* amorphous InGaZnO4 (a-InGaZnO4), Ga atom (bonded to 5 O; to 4 O without the defect; 2.25 Å from the defect) at interstitial H (charge -1; as a hydroxyl; nearest metals Ga at 2.2 Å, Zn at 2.4 Å, Ga at 2.4 Å, In at 2.9 Å and Ga at 3.0 Å): LAK on r2SCAN geometries (remark: such values missed their lab check; a learned potential made the glass; metals trap two of the electrons, and in HSE06 such forms are almost never as stable as charge +1; includes a lasting rearrangement of the glass) ⁷¹Ga QCC (C_Q) 17.2 MHz
* amorphous In-Zn oxide (In:Zn = 2:1), In atom (bonded to 5 O; 3.94 Å from the defect) at an O vacancy (charge +2; the missing O was bonded to 1 In and 3 Zn; nearest metals Zn at 2.0 Å, Zn at 2.0 Å, Zn at 2.3 Å, In at 2.7 Å and In at 3.3 Å): DFT-r2SCAN (remark: such values missed their lab check, which had only other elements; a learned potential made the glass) indium-115 quadrupolar coupling C_Q -269 MHz, asymmetry parameter of the nuclear quadrupole interaction 0.41
* a single Ru adatom on Cu(111) under 1.5% of biaxial tension: DFT-PBEsol (remark: the same calculation in r2SCAN+rVV10 missed its lab check on metal adatoms) adatom binding energy relative to the free atom (negative = bound) -3.889 eV
* a free-standing (110) film of 11 cation layers cut from zinc blende (F-43m) ZnO, indexed on a 4.5 × 4.5 × 4.5 Å cell, bare: r2SCAN+rVV10 (remark: not checked against measurements) average bond length of 3-fold coordinated surface O 1.89 Å, average Bader charge on surface O atoms bonded to 3 cations -1.21 e
* 0.5 ML O(3-fold hollow)/Mo(110)-(2×1), C atom (in C3H3N2; bonded to H, C and N; one of 2 alike) of reacted imidazole (split into C3H3N2 (on Mo) and H (on Mo)), coverage 0.89 per nm²: r2SCAN on r2SCAN+rVV10 geometries (remark: other products may be lower) Bader effective charge of carbon in the ground state 0.45 e, final-state Bader charge of C, including the core-hole charge -0.82 e, change in adsorbate Bader electron population from the ground state to the core-hole state (overestimates electron transfer) 0.59, initial-state C 1s CLS range over like atoms (max − min) 0.35 eV
* LiRuIn2 (space group Fm-3m, no. 225): TASK (remark: not checked against measurements) ballistic conductance per unit area across the (001) plane 0.772 ×10¹⁵ S/m², ballistic conductance per unit area across the (110) plane 0.758 ×10¹⁵ S/m², ballistic conductance per unit area across the (111) plane 0.745 ×10¹⁵ S/m², ballistic conductance per area, mean over all planes 0.761 ×10¹⁵ S/m²
* intermediate minimum on the potential energy surface for the gas-phase ligand exchange MoI4 + AlCl3 → MoClI3 + AlCl2I, triplet, with both the old and the new bonds: ωB97M-V//ωB97X-D3(BJ) (remark: not checked against measurements) ΔH(298 K) relative to separated reactants -68.0 kJ/mol
* HBr adsorbed on bare Al(111), coverage 0.91 per nm², intact: r2SCAN+rVV10 (remark: this method missed its lab check; at best metastable, as a reacted form is lower in r2SCAN+rVV10) binding energy to the surface (negative if bound) -0.23 eV